1. monoclinic HfO2(001) on amorphous SiO2, Hf atom (bonded to 5 O at 2.04 to 2.17 Å and 1 Si at 2.79 Å; 2.1 Å from the defect's centre; 1.2 Å into the monoclinic HfO2 from the interface) at an O vacancy (charge 0; 0.5 Å into the monoclinic HfO2 from the interface) in a stack: r2SCAN ΔSCF on HSE06 geometries (remark: atoms' shifts narrowly missed their lab check; one small model of the interface; the frozen core made Hf's shifts 21% too large in test molecules) defect-induced shift in the Hf 4f binding energy of the same atom -0.44 eV
2. indium zinc oxide (amorphous, 1 In per 2 Zn), O atom (bonded to 2 In and 2 Zn; 3.60 Å from the defect) at an O vacancy (charge 0; the missing O was bonded to 2 In and 2 Zn; nearest metals Zn at 1.7 Å, In at 1.8 Å, In at 2.1 Å, Zn at 2.9 Å and Zn at 3.5 Å): LAK on r2SCAN geometries (remark: such values missed their lab check; a learned potential made the glass; it may ionize in a larger cell) ¹⁷O quadrupolar coupling constant C_Q 2.23 MHz